Within rev-vdW-DF2, decomposition of adsorbed SiH(CH₃)₂ to adsorbed SiHCH₃ and adsorbed CH₃ on the Pt(111) surface (remark: this method missed its lab check; an earlier saddle may be higher; a reactant or product has no intact minimum; further bonds break past the saddle) is found to have an activation barrier relative to the adsorbed reactant of 0.04 eV.
Within r2SCAN+rVV10//rev-vdW-DF2, the dissociation of adsorbed HCHO into adsorbed CH₂ and O on PF₃-precovered Mo(110) (3.6 PF₃ per nm²) (surface cell area 1.12 nm²) (remark: the same calculation in rev-vdW-DF2 missed its lab check on clean surfaces' barriers) is found to have an activation barrier relative to the adsorbed reactant of 0.55 eV, a reverse Ea relative to isolated adsorbed products of 2.10 eV and a transition-state destabilization relative to the clean surface, both energies referenced to the gas (positive = less stable) of 0.04 eV.
Within rev-vdW-DF2, the reaction Al(Me-amd)(CH3)2* → Al(CH3)2* + Me-amd* on Al/Cu-terminated θ-CuAl2(101) (Me-amd: N,N'-dimethylacetamidinate) (remark: this method missed its lab check; the top lies below the separated reactants or products) is found to have an activation barrier relative to the adsorbed reactant of 0.12 eV and an Ea,app (from the gas-phase reactant) of -1.25 eV.
decomposition of adsorbed Ru(CO)₄ to adsorbed Ru(CO)₃ and adsorbed CO on the Ru(0001) surface was studied in r2SCAN+rVV10//rev-vdW-DF2 (remark: the same calculation in rev-vdW-DF2 missed its lab check; a ligand is bound by another atom than usual; it probably has a faster way to split; an earlier saddle may be higher), where its activation barrier relative to the adsorbed reactant equals 0.36 eV.
Within rev-vdW-DF2, AlCp(CH₃CH(CH₂)CH₃)2(ad) → Al(CH₃CH(CH₂)CH₃)2(ad) + Cp(ad) on RuAl(110) (Al/Ru-terminated) (remark: this method missed its lab check; an adsorbate's ring lies on the surface, and has nearly left its metal) is found to have an activation barrier relative to the adsorbed reactant of 0.32 eV.
the reaction SiH₂I₂* → SiH₂I* + I* on Si-terminated tetragonal WSi₂(112) precovered with 4.8 CH₃ per nm² (surface cell area 1.24 nm²) was studied in RPBE//rev-vdW-DF2 (remark: the barrier may be too high, as the path starts above the reactants' lowest state; the surface itself rearranges; the layer rearranges into a higher form than its reference, and a lower one may exist; the reactant is unbound in this method, so this means little), where its activation barrier relative to the adsorbed reactant equals 2.25 eV.
the reaction Mo(CH3NCH2)* → Mo* + CH3NCH2* on Si-terminated Mo5Si3(110) was studied in rev-vdW-DF2 (remark: this method missed its lab check), where its activation barrier relative to the adsorbed reactant equals 1.53 eV.
the reaction Al(N(CH₃)₂)(CH₃)* → Al(CH₃)* + N(CH₃)₂* on Al-terminated D023-ZrAl₃(110) was studied in optB88-vdW//rev-vdW-DF2 (remark: the same calculation in rev-vdW-DF2 missed its lab check), where its activation barrier relative to the adsorbed reactant equals 0.73 eV.